Calculated properties

When a surface F atom (bonded to Hf; 0.5 Å below the adsorbate-free surface's top heavy atom) beside intact adsorbed W(CO)6 on fluorinated monoclinic HfO2(-111), with 18.3 F per nm² (coverage 0.76 per nm²) is calculated with r2SCAN ΔSCF on r2SCAN+rVV10 geometries (remark: its lab check passed, but had no case like this; the surface is metastable, as it has a lower form; a bond of the surface opens), the F 1s BE (vs. E_vac of the adsorbate-free surface, one-point calibration to experiment) is 691.08 eV.